GaInS2 (P6_3mc), in the InGaSe2 lattice by PBE+D3(BJ) -> mean distance to the nearest neighbour 2.494 Å, mean distance from the S site to its 3 nearest neighbours 2.494 Å
SnSiGe2 (P3m1), external pressure of 6 GPa by DFT-LDA -> density of states within about 0.2 eV of the Fermi level 0.107 states/eV per atom
Pd3Pt2Fe3 (P-4m2) by r²SCAN -> net moment 1.4 μB/atom
wurtzite gallium arsenide (P6_3mc), +3% equibiaxial strain in (0001) by PBE+D3(BJ) -> energy relative to the unstrained cell 19.24 meV/atom, mean in-plane stress, positive in tension 4.165 GPa
GaAuRe2 (P4/mmm) by LAK -> calculated band gap 0.0 eV
PdTiGe (P-62m) by PET-OMat-S (machine-learned potential) -> energy of formation -0.7 eV/atom
C38-type manganese aluminum germanide, uniaxially strained by -2% along [001] by PET-OMat-S (machine-learned potential) -> energy relative to the unstrained cell 3.970 meV/atom, uniaxial stress, positive in tension -4.322 GPa
zinc silicon nitride (R3m), -2.4% equibiaxial strain in (0001) by GGA-PBEsol -> lattice constant a 2.985 Å, lattice constant c 15.69 Å, density 4.998 g/cm³, mean distance to the nearest neighbour 1.764 Å, shortest distance from Zn to its first shell of neighbours 1.919 Å, longest distance from Zn to its first shell of neighbours 2.080 Å